compound  space group  case  experiment  theory  remark  result
LiAc2FeO6  Fm-3m  neutral Li on the Fe site, 40-atom cell  -  PBEsol  not the ground state  net spin moment of the cell 5 μB; largest spin moment on one atom 2.207 μB
MnCoFePt5Pd2Ni2  Pm  -  -  HSE06  -  density of states within about 0.4 eV of the Fermi level 0.374 states/eV per atom; spin polarisation near the Fermi level -17.59 %; largest spin moment on one atom 4.062 μB
fluorite-type platinum dialuminide  -  substitutional Sb on the Pt site, 1 in 16  -  PBEsol  -  substitution energy 2.34 eV
tin(IV) sulfide  R-3m  substitutional Si on the Sn site (site 1 of 2), 1 in 12  undoped SnS2 (hexagonal, P-3m1): band gap = 2.22 eV (300 K)  HSE06  -  theoretical widest gap near the Fermi level 2.005 eV; theoretical gap between filled and empty levels 2.005 eV
Sc4GaC2Bi  P-6m2  (11-20) surface, 6.7 Å film  -  r²SCAN  -  density of states within about 0.2 eV of the Fermi level 0.258 states/eV per atom
lanthanum orthoantimonate(001) slab  C2/c  6.1 Å film  -  HISS  -  electron affinity 2.68 eV
Ca6Mg2O(111) slab  Fm-3m  17.5 Å film  -  HSE06  -  theoretical band gap 0.00 eV
CoPt2Ni(10-10) slab  R-3m  7.7 Å film  -  HSE06  -  density of states within about 0.2 eV of the Fermi level 0.299 states/eV per atom; spin polarisation near the Fermi level -6.98 %; largest spin moment on one atom 2.419 μB
Mn4CuAl5  P4/mmm  -  -  PBEsol  -  net moment 0.87 μB/atom
YZrSe3  P21/m  (010) surface, 3.8 Å film  -  v2-sregTM  -  theoretical smallest direct gap 0.264 eV
TiPd2  I4/mmm  substitutional Nb on the Pd site, 1 in 18  -  r²SCAN  -  lattice constant a 3.221 Å; lattice constant c 8.905 Å; mean distance from the doped site to its 14 nearest neighbours 2.908 Å; change in volume per atom 1.119 %
SrIr6SiAs3  P-6m2  neutral vacant Ir site (10-fold site), 33-atom cell, from the pure elements  -  PET-OMat-S (machine-learned potential)  -  defect formation energy 0.47 eV
Al2PSb  I-42d  substitutional As on the Sb site, 1 in 16  -  MACE-MPA-0 (machine-learned potential)  -  substitution energy -0.70 eV
LaIrAs2  -  (11-20)-oriented film, about 10 Å thick (on the ordered crystal's own axes), with Y for the outermost La  -  HSE06  -  density of states within about 0.2 eV of the Fermi level 0.315 states/eV per atom
Nb2Pd  I4/mcm  (101) surface, 7.9 Å film  -  r²SCAN  -  work function 4.12 eV
PbBiO2Cl(110) slab  Cmcm  15.3 Å film  -  r²SCAN  -  surface energy 0.43 J/m2